Task: estimate the DD-PBE0 on HSE06 geometries result for substitutional vanadium on the Hf site in monoclinic hafnia (charge +2, spin 1/2, about C1 symmetry, nucleus: Hf with 7 O at 2.01 to 2.29 Å, 2.14 Å from the atom with the most spin) (remark: a lower, rearranged state exists).
Answer: N↑ − N↓ in the atom's Voronoi cell -0.011 electrons

Q: What does DFT-HSE06 give for substitutional Mn on the Si site in 3C-silicon carbide in F-43m, no. 216 (3C polytype, charge +1, spin 1, about Td symmetry, nucleus: Si with 4 C at 1.88 to 1.89 Å, 5.35 Å from the atom with the most spin, mean of 12 alike) (remark: may be spin-contaminated)?
A: The N↑ − N↓ in the atom's Voronoi cell is 0.000 electrons.